{"compound": "H6P2O5Cl2", "space_group": "P1", "method": "r2SCAN+D4", "volume [Å³/atom]": 14.0}
{"compound": "LiLuTeSe", "space_group": "P-3m1", "method": "r2SCAN+rVV10", "density [g/cm³]": 6.58, "energy above competing phases [meV/atom]": 39, "cohesive energy [eV/atom]": 4.50}
{"compound": "Ti2Fe3Ge2", "space_group": "R3m", "method": "DFT (PBE)", "volume [Å³/atom]": 13.5}
{"compound": "SrMnTeO6", "space_group": "P312", "method": "r2SCAN+rVV10", "largest atomic moment [μB]": 2.49, "magnetisation [T]": 0.00, "lead of parallel spins over the best other order [meV per magnetic atom]": -3}